Calculated properties

Formula; Space group; Functional; Result
InZn3Pd4Ba2; P-4m2; r²SCAN; "unscreened plasma energy of free electrons 3.87 eV; least unscreened plasma energy over polarisations 2.81 eV; lowest plasmon 9.40 eV; plasmonic quality −ε1/ε2 at 633 nm 0.67; sunlight absorbed by an opaque piece 35 %; daylight through a 10 nm film 36 %"
Mg2Pd2Au; Cmc21; r²SCAN; "unscreened plasma energy of free electrons 5.04 eV; least unscreened plasma energy over polarisations 4.23 eV; plasmonic quality −ε1/ε2 at 633 nm 0.90; sunlight absorbed by an opaque piece 30 %; daylight through a 10 nm film 36 %; width of hyperbolic range 0.00 eV"